Simulation summary

Calculations on the reaction Ir(EtCp)(chd)* → Ir(chd)* + (EtCp)* on Ir(111) precovered with 5.0 O per nm² (1.61 nm² cell, chd: 1,3-cyclohexadiene) with r²SCAN+rVV10//rev-vdW-DF2 (remark: the same calculation in rev-vdW-DF2 missed its lab check on clean surfaces' barriers; DFT didn't follow the whole path; the clean surface's value is doubtful) yield a ΔE<sub>TS</sub> relative to the clean surface (gas-phase reference for both) of 0.46 eV.
Calculations on one impact of a neutral 50 eV Ar atom on trimethylsilylated amorphous SiO<sub>2</sub> (2.1 OSiMe3 and 2.1 OH per nm²) (incident along the normal, aimed at a point 0.1 Å from the highest Si atom, on a line that passes 1.55 Å from H 1.8 Å above the top and 1.67 Å from H 1.9 Å above the top, slab at 0 K, depths below the host's highest atom, negative above it) with r²SCAN molecular dynamics (remark: one trajectory, not a mean; a learned potential made the glass) yield an instantaneous separation r between the projectile and its nearest neighbour at 0.8 fs of 2.96 angstrom, an instantaneous separation r between the projectile and its nearest neighbour at 5 fs of 2.44 angstrom, an instantaneous separation r between the projectile and its nearest neighbour at 9.2 fs of 2.02 angstrom, an instantaneous separation r between the projectile and its nearest neighbour at 13.4 fs of 1.84 angstrom, an instantaneous separation r between the projectile and its nearest neighbour at 17.8 fs of 1.82 angstrom and an instantaneous separation r between the projectile and its nearest neighbour at 23.5 fs of 1.37 angstrom.
Calculations on solid Ga(C5H15N2Si)3 (C5H15N2Si has SMILES CN(C)[N-][Si](C)(C)C) (molecular crystal, space group P-1, 4 formula units per primitive cell, hypothetical packing copied from the In analogue) with rev-vdW-DF2 yield a mass density of 1.194 g/cm3.
Calculations on the reaction SiH2I2* → SiH2I* + I* on Si-terminated CoSi2(111) precovered with 6.3 CH2CHCH2 per nm² (1.12 nm² cell) with rev-vdW-DF2 (remark: this method missed its lab check on clean surfaces' barriers; the surface itself rearranges; the search may have missed a lower arrangement of the layer; a lower path may have been missed; no saddle, and the path may rise further) yield a forward barrier on the proposed reaction coordinate, measured from the adsorbed reactant of 2.19 eV and a maximum energy along the proposed reaction path, relative to the gas-phase reactant of 1.71 eV.
Calculations on an Al interstitial in alpha-aluminium oxide (R-3c) (net spin 1 μB at charge 0 and 0 μB at charge -1, in a metastable form at charge 0) with DFT-r2SCAN (remark: such energies were too low in their lab check) yield a vertical excitation energy from the defect level to the CBM, initial charge state -1 of 2.02 eV and a vertical luminescence energy for valence-band hole capture, initial defect charge -1 of 5.13 eV.
With LAK on r²SCAN geometries, we obtain for an O atom (bonded to 1 In, 1 Ga and 2 Zn; 3.34 Å from the defect) at an O vacancy (charge +2; the missing O was bonded to 2 In and 1 Ga; nearest metals Ga at 2.0 Å, In at 2.2 Å, In at 2.5 Å, Ga at 3.3 Å and Zn at 3.6 Å) in amorphous 2:1:2 indium-gallium-zinc oxide (remark: such values missed their lab check; a learned potential made the glass; includes a lasting rearrangement of the glass) a ¹⁷O quadrupolar coupling constant C_Q of 2.35 MHz.
With HSE06 on r²SCAN geometries, we obtain for an O atom (bonded to 4 Zn; 3.72 Å from the defect) at an O vacancy (charge +2; the missing O was bonded to 1 Ga and 3 Zn; nearest metals Zn at 1.8 Å, Zn at 2.1 Å, Zn at 2.3 Å, Ga at 2.5 Å and Zn at 3.2 Å) in amorphous Ga-Zn mixed oxide with a molar Ga-to-Zn ratio of 1:5 (remark: such values missed their lab check; a learned potential made the glass) a ¹⁷O quadrupolar coupling constant C_Q of 2.16 MHz.
With optB88-vdW//rev-vdW-DF2, we obtain for NiCl<sub>2</sub>* → NiCl* + Cl* on Ni(111) (remark: the same calculation in rev-vdW-DF2 missed its lab check) an activation energy from the adsorbed reactant of 0.32 eV and a transition-state level on the energy profile, with the gas-phase reactant as zero of -2.82 eV.
Calculations on the etch step (*Ge)SiBr3 + HF(g) + H2O(g) → *GeH + H2O(g) + SiBr3F(g) (HF breaking the last Si-Ge back bond, with H2O as the proton's relay) on hydrogen-terminated germanium (111) with one Ge-H bond per top-layer atom (1.25 nm² cell) with HSE06-D3(BJ)//r²SCAN+rVV10 (remark: not checked against measurements) yield an energy of co-adsorption of both molecules prior to reaction (exothermic negative) of -0.77 eV, an energy of reaction for infinitely separated reactants and products of -0.25 eV, a reaction energy from separated reactants to adsorbed products of -0.85 eV and an energy cost of releasing both volatile products from the surface into the gas phase of 0.60 eV.
With CCSD(T)//ωB97X-D3(BJ), we obtain for the gas-phase dissociative ionization e⁻ + Si(NH2)(NMe2)2 → Si(NH2)(NMe2) + NMe2⁺ (rearranged) + 2 e⁻ (remark: not checked against measurements) a 0 K thermochemical limit for the reaction of 7.59 eV.
Calculations on the band of the symmetric C-H stretch of CH3 bonded to Si (3 modes per cell) at the reacting site after the step O-H* + SiMe3(NMe2) → O-SiMe3* + HNMe2 on amorphous HfO2 with 6.7 OH per nm² (1.2 nm² cell) with rev-vdW-DF2 (remark: such values missed their lab check in r2SCAN+rVV10; one small patch, and a learned potential made the glass; the product may have lower forms) yield an intensity-weighted mean harmonic frequency of 2921 cm⁻¹.
With HISS, we obtain for interstitial H near the interface of amorphous Al2O3 on monolayer MoS2 (0.1 Å into the monolayer MoS2 from interface 2, bonded to 1 O at charge +1, bonded to 1 Al at charge -1) (remark: one site in one model; includes a wider rearrangement of the stack; not converged with the cell's size; its depth differs with its charge; the same calculation in HSE06 missed its lab check) an effective Hubbard correlation energy U of the defect at charge 0 of -0.94 eV.
With r²SCAN + T-matrix and Boltzmann transport, we obtain for a Mn atom occupying a Si lattice site in 4H-carborundum (4H polytype, quasi-cubic (k) Si site, charge -1, 4 unpaired electrons, no free-carrier scattering, 1e20 defects/cm³, averaged over directions) (remark: this method missed its lab check on dopants that give free carriers; the defect's scattering is probably a little low; leaves out scattering by the defect's spin or reorientation; rough, as its electronic state depends on the k-points; sensitive to a small gap between the defect's levels) a phonon thermal conductivity degradation (T = 300 K) of 60 % and a Δ(1/κ) at 300 K of 3.6 m K/kW.
With LC-ωPBE-D3(BJ)/SMD//B3LYP-D4, we obtain for the transformation of CH<sub>3</sub>C(O)OOH plus Ge(GeH<sub>3</sub>)<sub>3</sub>(OGeH<sub>3</sub>) into CH<sub>3</sub>COOH plus Ge(GeH<sub>3</sub>)<sub>2</sub>(OGeH<sub>3</sub>)<sub>2</sub> under aqueous conditions (undissociated molecules at 1 mol/L in pure water, no explicit solvent) (remark: checked against only a few measurements) a reaction Gibbs energy Δ<sub>r</sub>G at 25 °C of -367.7 kJ/mol.
With r²SCAN on r²SCAN+rVV10 geometries, we obtain for an N atom (bonded to 2 C and Ta, and to Si of the surface) of intact adsorbed Ta(NMe2)5 on clean NiSi(010) slab (Miller indices referred to the Pnma cell with b shortest) (coverage 0.44 per nm²) (remark: the thin slab distorts; the surface is metastable, as it has a lower form; at best metastable, as a reacted form is lower) a Bader effective charge of nitrogen in the ground state of -1.42 e, a Bader atomic charge q(N) in the core-hole final state, hole charge counted of -1.28 e and a screening electrons gained by the adsorbate with the core hole (Bader count, which overstates charge transfer) of 0.49.
Calculations on a pair made of a Ca atom occupying a La lattice site and a H interstitial in rhombohedral lanthanum aluminum oxide (in its lowest form at each charge) with HSEsol (remark: rough, as the host's stress is far from linear; not checked against measurements) yield a ∂(ε(+1/0) − E<sub>VBM</sub>)/∂P of -5 meV/GPa and a pressure dependence of the (+1/0) level depth below E<sub>C</sub>, d(E<sub>C</sub> − E<sub>T</sub>)/dP of -6 meV/GPa.